First-principles data

## a-HfO2 dosed with 10.0 HBr per nm², starting from the bare surface, recoil ejection of H3O from the surface, H3O given 6.074 eV along the outward surface normal as one unit, without covalent bonds to the substrate, O 1.36 Å beneath the top atom, 1.19 nm² cell, T = 0 K, one MD run
r2SCAN molecular dynamics results
remark: a learned potential made the glass
kinetic energy of H3O along the surface normal at t = 49.96 fs: 3.65 eV
kinetic energy of H3O along the surface normal at t = 58.13 fs: 3.25 eV
kinetic energy of H3O along the surface normal at t = 67.2 fs: 2.88 eV
kinetic energy of H3O along the surface normal at t = 76.55 fs: 2.56 eV